First-principles data

## reaction Ni(dmap)2* → Ni(dmap)* + dmap* on Al/Ni-terminated NiAl(110) precovered with 11.0 H per nm², 1.64 nm² cell, dmap: 1-dimethylamino-2-propoxide
rev-vdW-DF2 results
remark: the barrier may be far too high, as the path may not begin at the reactant's lowest pose; the saddle has no imaginary mode on a rigid slab; the surface itself rearranges; a lower path may have been missed; DFT didn't follow the whole path
r(Ni···O) of the scissile bond in the transition structure: 2.23 angstrom
net charge on the adsorbate at the saddle point (Bader partitioning): -1.04 e
E<sub>ZPE</sub>(TS) − E<sub>ZPE</sub>(IS): -0.04 eV